Simulation summary

W3GaC2 in P63/mmc, no. 194 (-2.4% biaxial strain in the (0001) plane) was studied in r2SCAN meta-GGA, where its volume equals 12 Å³/atom.
MgSnH6 in R-3, no. 148 was studied in DFT-LDA, where its calculated smallest direct gap equals 0.512 eV.